Simulation summary

| crystal | symmetry | system | theory | remark | result |
|---|---|---|---|---|---|
| SrAlGe | P-6m2 | - | DFT (PBEsol) | doubtful: the smearing may have much effect on the result | lowest optical phonon at the zone centre (negative if imaginary) 56.43 cm⁻¹ |
| Sr2Hf2Pb2Bi | Cc | - | PET-OMAD-S (machine-learned potential) | - | lowest optical phonon at the zone centre (negative if imaginary) 30.57 cm⁻¹ |
| C2 Ge1 Pb3 | No. 44 | - | vdW-DF-C09 | - | lowest optical phonon at the zone centre (negative if imaginary) 40.84 cm⁻¹ |
| Cu1 H3 K1 | No. 140 | - | DFT (r2SCAN) | doubtful: the cell's symmetry or starting geometry may have kept it from a lower structure | lowest optical phonon at the zone centre (negative if imaginary) -326.8 cm⁻¹ |
| As1 Nb6 P5 | No. 8 | - | PET-MAD-S 1.6 (machine-learned potential) | - | lowest optical phonon at the zone centre (negative if imaginary) 121.1 cm⁻¹ |
| Mg1 S2 Sn1 | No. 123 | - | rVV10 | - | lowest optical phonon at the zone centre (negative if imaginary) 21.75 cm⁻¹ |
| HfGeO4 | Cmmm | +1.5% biaxial strain in the (001) plane | DFT (LDA) | - | lowest optical phonon at the zone centre (negative if imaginary) 145.3 cm⁻¹ |
| ScInGaN3 | Imm2 | -1.2% biaxial strain in the (001) plane | DFT (PBEsol) | - | lowest optical phonon at the zone centre (negative if imaginary) 109.8 cm⁻¹; mean electronic relative permittivity 6.960; long-wavelength refractive index (mean over directions) 2.638 |